Simulation summary

Within rMS-RPBEl, CoTaTi (space group No. 69) (+3% equibiaxial strain in (010)) is found to have a DOS within ~0.2 eV of EF of 1.143 states/eV per atom.
SnMg6Ba2Si2 (space group No. 8) was studied in PBEsol, where its average volume per atom equals 26.4 Å3/atom.
Within r2SCAN, InY3N2 (space group No. 194) (at a pressure of 16 GPa) is found to have an average volume per atom of 16.9 Å3/atom.
Within PBEsol, Ni3AuSn2 (space group P63/mmc) (-0.75% biaxial strain in the (0001) plane) is found to have an average volume per atom of 16.1 Å3/atom.
Within PBEsol+D3(BJ), hexagonal GeO2 is found to have a calculated energy gap of 3.20 eV. Measurements on GeO2 (P3121) find a band gap of 6.6 eV (hexagonal, quartz type).
Within r2SCAN, CuCo (space group No. 221) is found to have a formation energy of 0.30 eV/atom.
Within r2SCAN+D3(BJ), C10H8Br2F2Sb2Pt (space group No. 2) (+1% equibiaxial strain in (100)) is found to have a calculated minimum vertical band gap of 0.441 eV.
ordered Sn0.5Ge0.5 (space group No. 186) was studied in PET-OMAD-S (machine-learned potential), where its transverse elastic wave velocity in the polycrystal equals 2.083 km s⁻¹ and its Debye temperature from elastic wave velocities equals 226.4 K.